Computed values

[hybrid DFT (HSE06)] C dangling bond with three Si neighbors and an added Br atom near the polar 4H-SiC/SiO2 interface, 0.9 Å deep in 4H-SiC, interface 2, C-face (000-1) 4H-SiC/SiO2 (remark: one site in one model; its depth differs with its charge; this method missed its lab check): isotropic 17O hyperfine splitting constant of the atom bearing the most spin density, in the +1 charge state = -39.5 MHz
[hybrid DFT (HSE06)] interstitial O near the a-SiO2/a-InGaZnO4 interface, d = 5.1 Å from interface 1 into the a-InGaZnO4, bonded to 1 O (charge +2), bonded to 1 Ga, 1 In and 1 Zn (charge 0) (remark: one site in one model; its depth differs with its charge; this method missed its lab check): isotropic 17O hyperfine splitting constant of the atom bearing the most spin density, in the +2 charge state = -42.6 MHz
[hybrid DFT (HSE06)] interstitial O near the orthorhombic HfO2(100)/amorphous SiO2 interface, site in a-SiO2 at 1.2 Å from interface no. 1, bound to 2 O in the +2 state and to 1 Hf plus 1 Si in the -2 state (remark: one site in one model; the defect moves or rebonds away from this site; its depth differs with its charge; this method missed its lab check): isotropic 17O hyperfine splitting constant of the atom bearing the most spin density, in the +1 charge state = -53.8 MHz
[hybrid DFT (HSE06)] substitutional Ga on an Hf site near the amorphous HfO2/amorphous InGaZn4O7 interface, 8-coordinated site (all O) in amorphous HfO2, 2.1 Å away from interface 2 (remark: one site in one model; this method missed its lab check): isotropic 17O hyperfine splitting constant of the atom bearing the most spin density, in the +2 charge state = -47.3 MHz
[hybrid DFT (HSE06)] substitutional As on the Al site near the interface of Al2O3 on cation-terminated In0.5Ga0.5As(001), 3.2 Å into the amorphous Al2O3 from interface 1, the upper cation-terminated (001) face of In0.5Ga0.5As against Al2O3, at a site bonded to 4 O (remark: one site in one model; this method missed its lab check): isotropic 17O hyperfine splitting constant of the atom bearing the most spin density, in the +1 charge state = -182.7 MHz
[hybrid DFT (HSE06)] interstitial O near the a-HfO2/a-In3GaZn2O8 interface, site in a-In3GaZn2O8 at 5.4 Å from interface no. 2, bound to 2 O in the +2 state and to 2 In plus 1 Zn in the -2 state (remark: one site in one model; the defect moves or rebonds away from this site; its depth differs with its charge; this method missed its lab check): isotropic 17O hyperfine splitting constant of the atom bearing the most spin density, in the -1 charge state = -27.2 MHz
[hybrid DFT (HSE06)] interstitial O near the a-ZrO2/a-Al2O3 interface, 5.3 Å inside a-ZrO2 from interface 1, Zr coordination number 3 (q = +2) and 3 (q = -2) (remark: one site in one model; its depth differs with its charge; this method missed its lab check): isotropic 17O hyperfine splitting constant of the atom bearing the most spin density, in the -1 charge state = -54.6 MHz
[hybrid DFT (HSE06)] interstitial oxygen near the interfaces of a HfO2/SiO2 bilayer dielectric on Si(110), 1.1 Å into the amorphous HfO2 from interface 3, the second interface of SiO2 with HfO2, bonded to 3 Hf + 1 O at charge 0, bonded to 2 Hf at charge -2 (remark: one site in one model; this method missed its lab check): isotropic 17O hyperfine splitting constant of the atom bearing the most spin density, in the -1 charge state = -38.4 MHz
[hybrid DFT (HSE06)] interstitial O near the orthorhombic Hf0.5Zr0.5O2(100)/amorphous Al2O3 interface, 4.4 Å inside a-Al2O3 from interface 1, Al coordination number 3 (q = 0) and 3 (q = -2) (remark: one site in one model; a charge may be bound only by the small cell; its depth differs with its charge; this method missed its lab check): isotropic 17O hyperfine splitting constant of the atom bearing the most spin density, in the -1 charge state = -49.5 MHz
[hybrid DFT (HSE06)] interstitial O near the a-Hf0.5Zr0.5O2/a-SiO2 interface, 1.2 Å inside a-Hf0.5Zr0.5O2 from interface 1, Zr coordination number 3 (q = +1) and 3 (q = -2) (remark: one site in one model; the defect moves or rebonds away from this site; this method missed its lab check): isotropic 17O hyperfine splitting constant of the atom bearing the most spin density, in the +1 charge state = -47.7 MHz